NbPdSi (Pnma, no. 62), -1% uniaxial strain along [100] | PBEsol+DMFT | theoretical band gap: 0.00 eV
WPt4 (I4/m, no. 87) | DFT-HSE06 | theoretical band gap: 0.00 eV
ordered Hf0.125Zr0.125Ti0.75N (Fmmm, no. 69) | DFT-PBEsol | theoretical band gap: 0.00 eV
ordered In0.25Al0.75As0.75P0.25 (Amm2, no. 38), +4.5% shear strain between [100] and [001] | WC | theoretical band gap: 0.90 eV
BaCu2O4 (I41/a, no. 88) | DFT-PBEsol | theoretical band gap: 0.69 eV
Nb3VO8F4 (Pmm2, no. 25) | GW (G₀W₀@r²SCAN) | theoretical band gap: 3.38 eV
PbMg2Cl6 (P-31m) | DFT-HSE06 | theoretical band gap: 5.24 eV
Au3PS4 (I-42m) | DFT-HSE06 | theoretical band gap: 0.75 eV
Fe4IrPdGe2 (P-4m2) | HSE03 (remark: doubtful: it relaxed to a cell whose proportions differ from the given one's by over 8%) | theoretical band gap: 0.00 eV
Cs2NaAgF6 (Fm-3m) | MS-B86bl | theoretical band gap: 0.00 eV
Ag9Cu (P4/m, no. 83) | LDA (VWN) | theoretical band gap: 0.00 eV
BaGaCuS3 (Cmcm, no. 63) | EV93 (remark: doubtful: the gap is so narrow that the bands may be crossed or inverted) | theoretical band gap: 0.07 eV